{"compound": "Si2N2O", "space_group": "Cmc21", "system": "B on Si's site next to O on N's site, charge +1, spin 1/2, about C1 symmetry, nucleus: O with 2 Si at 1.65 Å, part of the defect, 2.98 Å from the atom with the most spin", "method": "r2SCAN on HSE06 geometries", "quadrupole coupling eQVzz/h of ¹⁷O [MHz]": -4.58, "net spin on the atom (in its Voronoi cell) [electrons]": 0.000}
{"compound": "gaseous SiH2Br2", "system": "name: dibromosilane", "method": "binary-encounter-Bethe (BEB) theory on Hartree-Fock orbitals with an ωB97M-V threshold", "remark": "this method missed its lab check", "peak total electron-impact ionization cross section [Å²]": 11.4}